First-principles data

Crystal	Case	Theory	Remark	¹⁷O C_Q [MHz]	Quadrupolar asymmetry
InGaZnO<sub>4</sub> quenched into the amorphous state at 3 K ps⁻¹	O atom (neighbours Ga at 1.94 Å (which has 5 O), Zn at 2.01 Å (4 O), In at 2.06 Å (4 O); 2.79 Å from the defect) at an O vacancy (charge 0; the missing O was bonded to 1 Ga and 2 Zn; nearest metals Ga at 1.4 Å, Zn at 1.8 Å, Zn at 1.9 Å, Ga at 2.9 Å and Ga at 3.0 Å)	r2SCAN	such values missed their lab check; a learned potential made the glass; the sign means little, as η is near 1	4.58	0.95